Simulation summary

| formula | space group | case | functional | remark | result |
|---|---|---|---|---|---|
| bare Ru(0001) | - | reaction CoCp(CO)2 → Co(C5H5)(CO)* + CO* (dissociative adsorption), 1.01 nm² cell | rev-vdW-DF2//r²SCAN+rVV10 | not checked against measurements | energy of reaction, from isolated reactants to product -3.65 eV; energy change from the separated reactants to the product, at the best site located -3.76 eV |
| the aqueous cleavage of the Sn-O bond of Sn(OH)3-OIn(OH)2(H2O) (a cluster model of an oxide of In, Ga, Zn or Sn, such as IGZO or ITO) by oxalic acid | - | 3 further explicit waters, etchant at 1 mol/L, a path on which the metal first binds the new group | LC-ωPBE-D3(BJ)/SMD//B3LYP-D4 | this method missed its lab check; the vibrations don't confirm a saddle; includes the metal's uptake of water; the metal may hold too few waters; forms with a further bridge, which can be much lower, were left out | G_rel of the 1st TS (forming Sn–O bond, 25 °C, zero at separated reactants) -13.9 kJ mol⁻¹ |
| cubic tantalum carbide (TaC) | Fm3̄m | Ge(C) defect | optB86b-vdW on r²SCAN geometries | not checked against measurements | solution energy of Ge relative to bulk Ge and diamond 4.38 eV |
| gas-phase dissociation Zr(OEt)3⁻ → Zr(OEt)2 + OEt⁻ | - | - | ωB97M-V//ωB97X-D3(BJ) | not checked against measurements; a ground state's spin is unsure; spin-contaminated | ΔE_diss(0 K) 3.79 eV |
| fcc palladium hydride | - | - | PBEsol + Boltzmann transport with electron-phonon scattering | the same calculation in r2SCAN missed its lab check on Hall coefficients for a constant mean free path; the lattice has imaginary phonons at 295 K in one or more functionals; the phonons aren't converged | weak-field ordinary Hall coefficient at 295 K -0.430 ×10⁻¹⁰ m³/C; μ_Hall (T = 295 K, e-ph scattering only) 1.1 cm² V⁻¹ s⁻¹ |
| W at the coincidence interface of Ru(0001) with N-terminated WC-type TaN(0001) | - | one solute atom per 1.01 nm², matched at 16:13 surface cells, rotated by 13.9°, TaN strained by 2.2% and 2.2% | PBEsol | the same calculation in r2SCAN missed its lab check; an idealized interface, with no sites tried inside the TaN; the fracture surfaces are metastable | Rice-Wang change in cleavage work per impurity atom (negative when embrittling), impurity left on the Ru side of the cleaved interface 0.41 eV |
| indium phosphide (InP) | - | Na(In) defect | DD-RSH-CAM | a further charge may be stable | highest stable defect charge state 0.00 e; lowest stable charge state q -2 e |
| Ru at the Mo(110)/TiN(001) coincidence interface | - | substituting on the most compressed Mo site, one solute atom per 0.84 nm², matched at 12:10 surface cells, rotated by 26.2°, TiN strained by -1.9% and -4.1% | r2SCAN | not checked against measurements; an idealized interface, with no sites tried inside the TiN | E_seg relative to a substitutional site in bulk Mo (negative if bound) -0.49 eV |
| amorphous InGaZnO4 (cooled at 270 K/ps) | - | O atom (neighbours Zn at 1.93 Å (which has 4 O), Zn at 1.98 Å (5 O), Ga at 2.07 Å (6 O), In at 2.11 Å (6 O)), defect-free, quenched sample 1, 1 eV broadening, energy scale calibrated to ZnO's measured peak | r²SCAN with half a core hole | such values missed their lab check; a learned potential made the glass | X-ray absorption onset E_onset at the O K edge (0.25 Mb criterion) 532.26 eV; normalized first moment of the O K-edge XAS spectrum over 528–548 eV 538.82 eV; oxygen K-edge absorption peak energy (1st of 3 peaks) 534.7 eV; energy position of oxygen K-edge XANES peak 2 of 3 539.1 eV; O K-edge XAS peak energy E_peak (3rd of 3) 541.3 eV |
| δ-Pd₂Al₃ | - | - | r²SCAN with spin–orbit coupling | not checked against measurements | A_FS (sum of spin-up and spin-down) 20.8 Å⁻²; ⟨v_F⟩ 10.3 ×10⁵ m/s; density of states at the Fermi level 0.219 states/(eV atom) |
| cubic aluminum (Al) | Fm3̄m | Ir(Al) defect | r2SCAN | - | defect relaxation volume (216-site supercell) -7.9 Å^3; minimum interatomic distance between the defect atom and Al 2.76 Å |
| adatom of S on the S face on free-standing monolayer MoSSe (Janus 2H) | - | - | r²SCAN+rVV10 | - | lowest-energy charge state for a mid-gap Fermi level 0.00 e |
| a-Al₂O₃/a-SiO₂ stack | - | Al atom (bonded to 1 H at 1.62 Å and 3 O at 1.71 to 1.81 Å; bonded to the added H; at the interface) at interstitial H (charge -1; 0.3 Å into the amorphous SiO2 from the interface) in a stack | PBEsol ΔSCF on HSE06 geometries | atoms' shifts narrowly missed their lab check; one small model of the interface; includes a wider rearrangement of the stack; atoms move off their sites; the frozen core made Al's shifts 12% off in test molecules | core-level shift (CLS) of Al 2p from its mean binding energy inside the pristine (defect-free) amorphous Al₂O₃ -0.92 eV; initial-state contribution to the Al 2p core-level shift relative to the mean line position inside defect-free amorphous Al₂O₃ -0.95 eV; Al 2p binding energy shift arising from final-state effects, relative to the average line inside the amorphous Al₂O₃ in the absence of the defect 0.03 eV |
| gas-phase ion-pair dissociation e⁻ + CrO₂Br₂ → CrO₂Br⁺ + Br⁻ + e⁻ | - | - | CCSD(T)//ωB97X-D3(BJ) | not checked against measurements; some of this molecule's thresholds have a large triples correction; a ground state's spin is unsure | thermodynamic threshold (T = 0 K) 9.47 eV |
| NiAl | Pm-3m | free-standing 0.72 nm thick (100) film, 5 atomic layers, both faces Al-terminated, with 6.1 Cl atoms/nm² adsorbed in an ordered layer on the top face, 300 K, current along [010], by projection on atomic spheres | r2SCAN | - | fraction of the ballistic conductance carried by the adsorbed Cl atoms 1.6 %; relative contribution of atomic layer 1 from the top (aluminum) to the ballistic conductance 4.6 %; relative contribution of atomic layer 2 from the top (nickel) to the ballistic conductance 41.3 %; relative contribution of atomic layer 3 from the top (aluminum) to the ballistic conductance 3.8 %; relative contribution of atomic layer 4 from the top (nickel) to the ballistic conductance 42.3 %; relative contribution of atomic layer 5 from the top (aluminum) to the ballistic conductance 6.3 % |
| amorphous Si₃N₄ with 4.3×10¹⁴ cm⁻² NH₂ and 4.3×10¹⁴ cm⁻² NH | - | reaction NH2* + Hacac → acac* + NH3 (Hacac = acetylacetone (enol)), 1.16 nm² cell | rev-vdW-DF2//r²SCAN+rVV10 | not checked against measurements; its edge-sharing tetrahedra may be unusually reactive; one patch of a glass that a learned potential made; the slab has a lower form | net reaction energy with reactants and products at infinite separation -0.37 eV |